Calculations on HfZr5Ru4 (P4/mmm) with optB88-vdW yield a computed band gap E_g of 0.0 eV. Calculations on a (0 0 1) slab of MnPt2Zn8 (Immm) (d_slab = 10.5 Å) with HISS (remark: not the ground state) yield a computed band gap E_g of 0.0 eV. Calculations on CaMgSbI (R-3m) with rVV10 yield a computed band gap E_g of 1.5 eV. Calculations on a (1 1 0) slab of ZrCuGa (F-43m) (d_slab = 12.5 Å) with r2SCAN+rVV10 yield a computed band gap E_g of 0.0 eV.